Simulation summary

MgTi2C (space group P63/mmc), neutral vacant Ti site, 32-atom supercell, elemental reference states; hybrid DFT (HSE06) (remark: doubtful: it includes the strain energy of another functional's geometry); defect formation enthalpy ΔH_f: 4.50 eV
PbClI (space group P4/nmm), (100) surface plane, film 7.1 angstroms in thickness; r2SCAN+rVV10; specific surface energy: 0.30 J/m2
CdAs2 (space group I4122), Mg substituting for Cd, 1 in 8; DFT (r2SCAN); a-axis length: 8.039 Å; c: 4.695 Å; average bond length at the dopant site (4 nearest neighbors): 2.692 Å; relative change in volume per atom: -0.558 %
PdNiCu4 (space group P4/mmm); DFT (PBEsol) (remark: without LO-TO splitting); highest optical phonon frequency at Γ: 274 cm⁻¹
Cu2MnSiS4 (space group I-42m), Al replacing Si, substitution level 1/5; DFT (PBEsol); M_tot per cell: 24 Bohr magnetons; maximum local spin moment: 4.065 Bohr magnetons
CaNiCu4 (space group P-6m2), neutral Ca interstitial, 36-atom cell, from the pure elements; DFT (PBEsol); defect formation enthalpy ΔH_f: 2.52 eV
MgSc5 (space group P-6m2), Lu substituting for Sc (site 1 of 3), 1 in 20; DFT (r2SCAN); a-axis length: 3.311 Å; c: 15.84 Å; average bond length at the dopant site (12 nearest neighbors): 3.286 Å; relative change in volume per atom: 0.690 %
TaNi3, (0001) film, about 13 Å thick; PBEsol+DMFT; maximum dynamically screened moment of a d shell in the paramagnetic state: 0.032 Bohr magnetons; maximum instantaneous local moment of a d shell: 1.038 Bohr magnetons; mass enhancement factor: 1.152
Mg3Zn2 (space group Immm); DFT (PBEsol) (remark: without LO-TO splitting); highest optical phonon frequency at Γ: 287 cm⁻¹
tetragonal Mo5Si3 (space group I4/mcm), Al substituting for Si (next to 8 Mo and 2 Si), 1 in 18; DFT (r2SCAN); a-axis length: 9.653 Å; c: 4.901 Å; average bond length at the dopant site (10 nearest neighbors): 2.593 Å; relative change in volume per atom: 0.384 %
Ir3Ni4 (space group I4/mmm), Ru substituting for Ir (next to 8 Ir and 4 Ni), 1 in 15; DFT (r2SCAN); energy of substitution: 0.01 eV
Zr4IrGa (space group P4/mcc), neutral vacant Ga site, simulation box of 24 atoms; DFT (PBEsol); density of electronic states g(E) within roughly 0.4 eV on either side of the Fermi level: 1.203 states/eV per atom